bare tetragonal SrTiO3(001), TiO2-ended, ordered monolayer of the amine C8H19N (R-NH2 → RNH2*, R = octyl) / BEEF-vdW on rev-vdW-DF2 geometries (remark: this kind of calculation missed its lab check) / most favorable packing density by energy per molecule (3.3 or 4.95) 3.30 molecules/nm²
clean (110) facet of RuAl, ordered monolayer of the phosphonic acid C6H7O3P (R-PO(OH)2 → RPO3H* + ½ H2, R = phenyl) / rev-vdW-DF2 (remark: this kind of calculation missed its lab check; r2SCAN+rVV10's magnetism here may be an artefact; at one density or more, a ring has leant over, and binds through its carbons) / most favorable packing density by energy per molecule (3.19 or 3.99) 3.19 molecules/nm²